DFT results

We ran r²SCAN on HSE06 geometries on an iron substitutional in cubic diamond (carbon) (charge -1, spin 1/2, about C3v symmetry, nucleus: C with 4 C at 1.52 to 1.55 Å, 3.84 Å from the atom with the most spin, mean of 3 alike) (remark: in a test radical the isotropic part was over 25% off the all-electron value) and found that its isotropic ¹³C hyperfine coupling a is 27.3 MHz and its axial ¹³C hyperfine coupling b (A∥ = a + 2b) is 2.06 MHz.